Calculated properties

| crystal | system | method | ionization potential (IP) [eV] |
|---|---|---|---|
| SnO | nanosheet, -1.5% uniaxial strain along the shortest lattice vector | MS2 | 5.7 |